Computed values

formula; symmetry; case; method; mean Bader charge on 2 N atoms at 3.3 Å from the defect centre [e]; mean Bader charge on 2 Si atoms at 3.3 Å from the defect centre [e]; mean Bader charge on 2 Si atoms at 3.6 Å from the defect centre [e]
beta-Si3N4; P63/m; Os incorporated on the Si sublattice (OsSi), charge state 0; DFT (r2SCAN); -2.31; 3.08; 3.08